First-principles data

Crystal, Space group, System, Method, Remark, Result
layer of C adatoms on the (101̄5) surface of Ru, -, 1.35 nm² cell, r2SCAN+rVV10//rev-vdW-DF2, the surface itself rearranges; lies above a mixture of thinner and denser layers in rev-vdW-DF2, "ΔEf per adsorbate at 11.8 nm^-2 vs. CH₄(g) and H₂(g), mean 1.65 eV"
the gas-phase dissociative electron attachment e⁻ + SrS → Sr + S⁻, -, -, PBE0-D3(BJ)//ωB97X-D3(BJ), not checked against measurements, thermodynamic energy threshold E_thr at 0 K 1.59 eV
hydroxylated w-ZnO(0001) with a bridging OH coverage of 5.6 nm⁻², -, surface O atom (bonded to 4 Zn; 1.7 Å below the surface's top heavy atom; one of 6 alike), r2SCAN ΔSCF on r2SCAN+rVV10 geometries, the slab has an unscreened polarization field, O 1s photoelectron peak position on a vacuum-referenced binding-energy scale calibrated with one experimental line 533.29 eV; ΔBE_final(O 1s) vs. substrate peak -0.07 eV
dissociative ionization of gas-phase RuO₃F₂ by electron impact to give RuO₃F⁺ + F + 2e⁻, -, -, ωB97M-V//ωB97X-D3(BJ), "not checked against measurements; unsure, as CCSD(T) disagrees; the double hybrid and the other functionals disagree; spin-contaminated", thermodynamic energy threshold E_thr at 0 K 12.26 eV
polar orthorhombic HfO₂ (space group 29) with cation-site Mn at 9.38% and compensating O vacancies on 4.69% of the O sublattice, -, "stress-free, one quasi-random Hf29Mn3O61 cell", r2SCAN+rVV10, "not checked against measurements; the polar phase is strongly distorted; uncertain, as one strain is very soft", "Hill average of the bulk modulus, KH 199 GPa; Hill-averaged shear modulus 84 GPa"
β-Si₃N₄(0001) functionalized with 6.0 NH₂ and 6.0 NH per square nanometer, -, "reaction N-SiH2I* + NH2 → N-SiH2(NH2)* + I (ligand's substitution by a radical; following N-H* + SiH2I2 → N-SiH2I* + HI; the grafted Si is bonded to one NH of the surface), 1.50 nm² cell", r2SCAN+rVV10, not checked against measurements; no saddle was found, "activation barrier (from the start of the path) 0.00 eV; overall activation energy (maximum energy increase from any state to any later state, including desorption) 0.47 eV"
Al(C₂H₅)Cl₂* → AlCl₂* + C₂H₅* step on the Al-terminated (110) facet of γ-TiAl, -, -, optB88-vdW//rev-vdW-DF2, this method puts whole depositions too far uphill, reaction energy with each species adsorbed separately 0.31 eV
YNi2Si2, I4/mmm, -, PBEsol + Boltzmann transport, the same calculation in r2SCAN missed its lab check, "λa at 295 K, electron mean free path from (ρλ)_a/ρph,a 5.60 nm; EMFP at 295 K, ∥ c (ρλ product / phonon-limited resistivity) 6.87 nm; current-weighted average electronic mean free path in the a direction at 295 K 6.85 nm; current-weighted average electronic mean free path in the c direction at 295 K 7.83 nm"
a-Al₂O₃ with a surface OH coverage of 7.2 per nm², -, "tetrakis(dimethylamido)hafnium adsorbed on a full inhibitor layer of acetylacetone (enol) (bound by Hacac + OH* → C5H7O2* + H2O; 3.6 per nm²), less one molecule per cell,, 1.11 nm² cell, gas at 10 Pa", transition-state theory on r2SCAN+rVV10, not checked against measurements; one patch of a glass that a learned potential made; the slab has a lower form; with estimated vibrations, "base-10 logarithm of the equilibrium fractional coverage of the intact adsorbate at 250 °C, without reactions -8.4"
"Mg-Zr codoped zincblende AlN with 25% and 25% of the cations replaced, respectively", -, "stress-free, one quasi-random Al24Mg12Zr12N48 cell", HSE06 on r2SCAN+rVV10 geometries, not checked against measurements, "ΔEv relative to wurtzite (anion alignment) -0.20 eV; shift of the conduction band minimum from its wurtzite-phase value, referenced to the anions -0.59 eV"
a-SiO₂ with a surface OH coverage of 4.1 per nm², -, "tetrakis(dimethylamido)hafnium adsorbed on a full inhibitor layer of acetic acid (bound by AcOH + OH* → C2H3O2* + H2O; 3.4 per nm²), 1.45 nm² cell", optB88-vdW//r2SCAN+rVV10, not checked against measurements; one patch of a glass that a learned potential made; the slab has a lower form, molecular adsorption energy (negative if bound) -1.27 eV
bare Cu(111), -, "full inhibitor layer of butyl(dimethylamino)dimethylsilane (bound by SiMe2(nBu)(NMe2) → SiC8H20N* + ½ H2), 1.48 nm² cell, 1.3 molecules per nm²", optB88-vdW//r2SCAN+rVV10, r2SCAN+rVV10 missed its lab check on layers' densities and losses, average reaction energy per molecule -0.43 eV; reaction energy of putting back the most weakly held molecule -0.55 eV
hydroxyl-terminated monoclinic HfO₂(1̄11) with 2.3 terminal and 2.3 bridged OH per nm², -, "gain peak (mostly the scissor of CH2 bonded to C and Zn) in the infrared difference spectrum (after less before, reacting groups only, field normal to the surface, 20 cm-1 line width) of the step O-H* + ZnEt2 → O-ZnEt* + C2H6, 1.3 nm² cell", r2SCAN+rVV10, such values missed their lab check in r2SCAN+rVV10; the product may have lower forms, vibrational frequency in the harmonic approximation 1446 cm^-1
InGaZnO₄ quenched into the amorphous state at 3 K ps⁻¹, -, "O atom (bonded to 2 Ga and 1 Zn; 2.70 Å from the defect) at interstitial H (charge +1; as a hydroxyl; nearest metals Zn at 2.4 Å, Zn at 2.5 Å, In at 2.7 Å, Ga at 2.7 Å and Zn at 2.8 Å)", r2SCAN, "not checked against measurements; a learned potential made the glass; includes a lasting rearrangement of the glass; without the cell's charged background, about 0.2 eV higher per unit of positive charge; with the core hole its sign may differ", initial-state contribution to the O 1s binding energy shift from the average over O atoms in the defect-free film 0.07 eV; initial-state oxygen 1s core-electron binding energy minus that of the same atom without the defect 0.03 eV
GaMe3 adsorbed on bare bixbyite Y2O3(111), -, "coverage 0.52 per nm², intact", RPBE-D3//r2SCAN+rVV10, not checked against measurements, ΔE_ads (negative means binding) -1.71 eV
"polar orthorhombic (Pca2_1) HfO₂, Y on 6.25% of cation sites, compensating O vacancies on 1.56% of O sites, uncompensated O vacancies on 1.56% of O sites", -, "stress-free, one quasi-random Hf30Y2O62 cell, uniform polarization reversal through the tetragonal structure", r2SCAN, the same calculation in r2SCAN+rVV10 missed its lab check; real films switch at far lower fields, "homogeneous-switching coercive field from the path's steepest slope, forward 15.0 MV/cm; intrinsic coercive field for backward switching, from the steepest slope of the energy path 12.7 MV/cm"